interstitial In atom in the vicinity of the a-HfO2/a-InGaZn4O7 interface, 6.0 Å into the amorphous HfO2 from interface 1, bonded to 6 O at charge +3, bonded to 1 Hf + 3 O at charge +1 by HSE06 (remark: one site in one model; one charge is only metastable; not converged with the cell's size; this method missed its lab check; includes rebonding) -> vertical defect level above the valence band edge of amorphous InGaZn4O7, charge state +1 to +2 1.74 eV, E_relax after vertical transition (+1 → +2) 1.61 eV, mass-weighted distortion ΔQ (+2/+1) 14.6 amu^½ Å